Computed values

| formula | symmetry | case | functional | remark | result | observed |
|---|---|---|---|---|---|---|
| nevskite (BiSe) | P-3m1 | - | PET-OMAD-S (machine-learned potential) | doubtful: it includes the strain energy of another functional's geometry | heat of formation -0.32 eV per atom | formation enthalpy -48.1 kJ/mol (298.15 K, direct synthesis calorimetry) |
| tetragonal Fe6PtPd5 | P4/mmm, tetragonal | - | MACE-MPA-0 (machine-learned potential) | without LO-TO splitting | highest optical phonon frequency at Γ 230 cm-1 | - |
| In3Li5O4 | C2/m | - | PBEsol | - | DOS near EF (about ±0.4 eV) 0.170 states/eV per atom | - |
| monoclinic Fe3CoNi8 | P2/m, monoclinic | (010) plane strained biaxially by -1.5% | r2SCAN | - | DOS near EF (about ±0.4 eV) 0.526 states/eV per atom; near-EF spin polarization -49.16 %; largest atomic spin magnetic moment 3.066 Bohr magnetons | - |
| monoclinic W3Mo5 | C2/m, monoclinic | - | PBEsol | - | shortest bond length from W to its first coordination sphere 2.716 Å; longest center-to-vertex distance in the W coordination polyhedron 2.729 Å | - |
| W2S3Se | - | freestanding sheet | GFN1-xTB (tight binding) | - | harmonic mean of the directional hole effective masses 0.711 m_0 | - |
| cubic HfNiGe | F-43m, cubic | (001) plane strained biaxially by +1% | MACE-MPA-0+D3(BJ) (machine-learned potential) | - | energy difference ΔE with respect to the unstrained lattice 2.652 meV per atom; direction-averaged in-plane stress σip (positive for tension) 2.571 GPa | - |
| InAl2As2P | P3m1 | - | r2SCAN | - | V/N 23.8 A^3/atom | - |
| Y2Fe17B3 | R-3m | - | PBE | - | heat of formation -0.09 eV per atom | - |
| monoclinic B2NP | Cm, monoclinic | - | GFN1-xTB (tight binding) | without LO-TO splitting | highest optical phonon frequency at Γ 1019 cm-1 | - |
| Cd6SSe2Te3 | Cm | - | PBE | doubtful: the gap is so narrow that the bands may be inverted | harmonic mean of the directional hole effective masses 0.132 m_0 | - |
| tetragonal Rb2CaH4 | I4/mmm, tetragonal | (110) plane strained biaxially by -1% | HSE06@PBE | - | theoretical min. direct gap 4.469 eV | - |
| Pb2SnTiO6 | P4/mmm | - | PBE+rVV10L | doubtful: it includes the strain energy of another functional's geometry | heat of formation -1.94 eV per atom | - |
| TiVPbS6 | - | freestanding sheet | r2SCAN+rVV10 | doubtful | vacuum work function 6.38 eV | - |
| hexagonal LiNa2CuSe2 | P-6m2, hexagonal | (0001) plane strained biaxially by +1% | r2SCAN | - | energy difference ΔE with respect to the unstrained lattice 1.493 meV per atom; direction-averaged in-plane stress σip (positive for tension) 1.179 GPa | - |
| orthorhombic PdAuBi8 | C222, orthorhombic | uniaxial strain ε = -1.5% along [010] | PBEsol | - | a-axis length 6.676 Å; unit-cell edge length b 12.49 Å; length of lattice vector c 6.744 Å; mass density 11.67 g/cm³; average nearest-neighbor distance 2.913 Å; shortest bond length from Bi to its first coordination sphere 2.885 Å | - |